Simulation summary

BEEF-vdW gives a (101) slab of AgTiZr (~10 Å thick) a work function Φ of 4.0 eV.
PBEsol gives monoclinic AgKCl3 (space group C2/c) a Voigt–Reuss–Hill shear modulus of 5.81 GPa, an isotropic Young's modulus in the Voigt–Reuss–Hill (VRH) scheme of 15.37 GPa, a Poisson's ratio (Voigt–Reuss–Hill average) of 0.322, a longitudinal acoustic velocity (polycrystalline average) of 2.700 km s⁻¹, a transverse sound velocity v_t of the polycrystalline aggregate of 1.384 km s⁻¹ and a Debye temperature from elastic wave velocities of 152.5 K.